Simulation summary

We ran r2SCAN molecular dynamics on one impact of a neutral 50 eV Ar atom on bare Si(111), with adatoms and rest atoms (2×2) (θi = 0°, b = 1.28 Å from Si at −1.3 Å and 1.35 Å from Si at −1.8 Å relative to the top, T_slab = 0 K) (remark: one trajectory, not a mean) and found that its largest depth attained by Ar along the inward normal from the uppermost host atom (negative above it) is 5.47 Å, its closest approach d_min of the incident particle to any Si atom is 1.60 Å and its largest kinetic energy acquired by a recoiling Si atom of the target is 9.15 eV.